Computed values

According to LDA, MnCoAs2 [Pmn2_1, no. 31] has a density of states within about 0.2 eV of the Fermi energy of 0.899 states/eV per atom, a spin polarisation near the Fermi level of -61.66 % and a largest on-site spin moment of 1.481 μ_B.
At the PBE level, the Zr3Hf(0001) surface [P6_3/mmc, no. 194] (d_slab = 5.1 Å) shows a density of states within about 0.2 eV of the Fermi energy of 1.684 states/eV per atom.
According to optB88-vdW, the BiPd2SrP(1 1 0) surface [I4mm, no. 107] (d_slab = 4.4 Å) has a density of states within about 0.2 eV of the Fermi energy of 0.536 states/eV per atom.
At the LDA level, the Al3Y2As2(0 0 1) surface [C2/m, no. 12] (d_slab = 21.0 Å) shows a density of states within about 0.2 eV of the Fermi energy of 0.339 states/eV per atom.
According to PBEsol, the WGeSi(1 1 0) surface [I4mm, no. 107] (d_slab = 18.4 Å) has a density of states within about 0.2 eV of the Fermi energy of 0.481 states/eV per atom.
At the r2SCAN level, the WTaSi4(1 0 0) surface [C2/m, no. 12] (d_slab = 16.0 Å) shows a density of states within about 0.2 eV of the Fermi energy of 0.383 states/eV per atom.
According to PBEsol, the (010) surface of IrCS4 [P21/c] (8.5 Å film) has a density of states within about 0.2 eV of the Fermi energy of 0.324 states/eV per atom.
At the r2SCAN level, a 2D sheet of 2H-tantalum(IV) sulfide (number of layers: 3) shows a density of states within about 0.2 eV of the Fermi energy of 0.728 states/eV per atom.